Computed values

Calculations on zirconium sulfocarbide MAX phase (compare: mixture) with PBEsol against the same mixture relaxed again yield an E(compound) − E(competing-phase mixture) in PBEsol of -60 meV/atom.
Calculations on pyrochlore Ca₂Ir₂O₇ (compare: mixture) with PBEsol against the same mixture relaxed again yield an E(compound) − E(competing-phase mixture) in PBEsol of -25 meV/atom.
Calculations on MoZn₇ (Fm3̄m) (compare: mixture) with PBEsol against the same mixture relaxed again yield an E(compound) − E(competing-phase mixture) in PBEsol of 13 meV/atom.